Simulation summary

Within vdW-DF-cx, Ba2Zn2Se3S in P1 (remark: doubtful: it includes the strain energy of another functional's geometry) is found to have a total-energy difference E − E(ordered Pm) of 1.719 meV atom⁻¹. Within HSE06, Ti3MoCo2Si2Ge in Ima2 (remark: doubtful: it includes the strain energy of another functional's geometry) is found to have a total-energy difference E − E(ordered Pm) of 1.934 meV atom⁻¹. Within PBEsol, AlInGa2PSb3 in P1 (P1 order with 50% unlike pairs) is found to have a total-energy difference E − E(ordered Pm) of -1.651 meV atom⁻¹. K2MgZrSe3S in C2/m (C2/m ordered phase, 50% dissimilar pairs) was studied in LDA (remark: doubtful: it includes the strain energy of another functional's geometry), where its total-energy difference E − E(ordered Pm) equals 14.27 meV atom⁻¹. BaSrH2Br4 in P1 (P1 order with 50% unlike pairs) was studied in rMS-RPBEl (remark: doubtful: it includes the strain energy of another functional's geometry), where its total-energy difference E − E(ordered Pm) equals 3.520 meV atom⁻¹. Within HSE06, Co2Cu2In2BiSb in P1 (P1 ordered phase, 50% dissimilar pairs) (remark: doubtful: it includes the strain energy of another functional's geometry) is found to have a total-energy difference E − E(ordered Pm) of -6.970 meV atom⁻¹. MgZnO2 in Cm was studied in r²SCAN, where its total-energy difference E − E(ordered Pm) equals 0.824 meV atom⁻¹. Within r²SCAN, RhNiSi3Ge in P2_1/m is found to have a total-energy difference E − E(ordered Pm) of -0.351 meV atom⁻¹. Within r²SCAN, In3GaAl2Sb6 in Cm (Cm ordered phase, 50% dissimilar pairs) is found to have a total-energy difference E − E(ordered Pm) of 0.129 meV atom⁻¹. Bi4SeSTe4 in C2/m (C2/m order with 67% unlike pairs) was studied in GFN1-xTB (tight binding), where its total-energy difference E − E(ordered Pm) equals 1.796 meV atom⁻¹. Within HSE06+D3(BJ), Hg4Se3S in Cm (remark: doubtful: it includes the strain energy of another functional's geometry) is found to have a total-energy difference E − E(ordered Pm) of 0.560 meV atom⁻¹. ZnInGaSnN4 in Amm2 (Cm ordered phase, 50% dissimilar pairs) was studied in PBEsol, where its total-energy difference E − E(ordered Pm) equals 17.03 meV atom⁻¹. Within LDA, Ga4TeSe3 in R3m (remark: doubtful: it includes the strain energy of another functional's geometry) is found to have a total-energy difference E − E(ordered Pm) of -4.556 meV atom⁻¹. Within MACE-MPA-0 (machine-learned potential), MoW3Te8 in Cc (remark: doubtful: it includes the strain energy of another functional's geometry) is found to have a total-energy difference E − E(ordered Pm) of -0.057 meV atom⁻¹. Within HSE06, Fe4Co4SiGe3 in Cm (remark: doubtful: it includes the strain energy of another functional's geometry) is found to have a total-energy difference E − E(ordered Pm) of -6.041 meV atom⁻¹. In4TeS3 in P2_1 was studied in B3LYP (remark: doubtful: it includes the strain energy of another functional's geometry), where its total-energy difference E − E(ordered Pm) equals -5.158 meV atom⁻¹.